First-principles data

Q: What does DD-r2SCAN give for the point defect C_O in monoclinic hafnia (3-fold Hf-coordinated O site, mean distance 2.08 Å, total magnetic moment 0 μB for q = +4 and 1 μB for q = +3, metastable configuration for q = +4) (remark: it has rearranged away from the named sites; the host also self-traps holes; such values missed their lab check)?
A: The vertical emission energy for radiative hole capture at charge state +3 is 1.33 eV and the vertical photoionisation energy for hole release from charge state +4 is 4.18 eV.